{"formula": "rhombohedral GaTe", "sg": "R3m, #160", "measured": "GaTe (monoclinic, C2/m): Debye temperature = 158 K", "xc": "r2SCAN+rVV10", "bulk over shear modulus": 1.52, "longitudinal sound speed [km/s]": 3.02, "transverse sound speed [km/s]": 1.79, "mean sound speed [km/s]": 1.98, "Debye temperature [K]": 189, "minimum lattice thermal conductivity [W/(m K)]": 0.38}
{"formula": "rhombohedral YCe3Rb3S8", "sg": "R-3m, #166", "xc": "r2SCAN+rVV10", "magnetisation [T]": 0.051, "spin polarisation at Fermi level [%]": 100}
{"formula": "tetragonal Sn3ZnNi4Y2", "sg": "P-4m2, #115", "xc": "r²SCAN", "states at the Fermi level per eV per atom of its element (Y 4d)": 0.82, "states at the Fermi level per eV per atom of its element (Ni 3d)": 0.65, "states at the Fermi level per eV per atom of its element (Zn 3d)": 0.014, "states at the Fermi level per eV per atom of its element (Sn 5s)": 0.037, "states at the Fermi level per eV per atom of its element (Sn 5p)": 0.41}
{"formula": "monoclinic C8H8ClIO", "sg": "P21/c, #14", "xc": "r2SCAN+rVV10", "theoretical band gap [eV]": 3.57}
{"formula": "tetragonal CdPd2Pr2", "sg": "P4/mbm, #127", "xc": "r²SCAN", "states at the Fermi level [per eV per atom]": 0.60}
{"formula": "monoclinic Ag6Pd5", "sg": "C2/m, #12", "xc": "r²SCAN", "volume [Å³ per atom]": 16.7}
{"formula": "monoclinic V3Th2KO12", "sg": "C2/c, #15", "xc": "r²SCAN", "energy above hull [meV/atom]": 0.0, "cohesive energy [eV/atom]": 6.50, "density [g/cm³]": 5.35, "formation energy with spin-orbit coupling [eV/atom]": -3.124}
{"formula": "orthorhombic Zn3La2", "sg": "Cmcm, #63", "xc": "r²SCAN", "states at the Fermi level [per eV per atom]": 0.92}